First-principles data

- YGe₂TaO₈ in I4̄: DFT-PBEsol formation energy per atom -2.53 eV/atom
- Sc2AlN3 in Immm: DFT (LDA) (remark: doubtful: it includes the strain energy of another functional's geometry) formation energy per atom -1.97 eV/atom